Crystal	Symmetry	System	Theory	Result
LaPd2SbAs	Cmcm	on the lattice of LaMn2SbAs	rev-vdW-DF2	density of states within about 0.2 eV of the Fermi energy 0.741 states/eV per atom
CaAuNiGe$_2$	I$\bar{4}$m2, tetragonal	-	PBEsol	bulk elastic modulus 94 GPa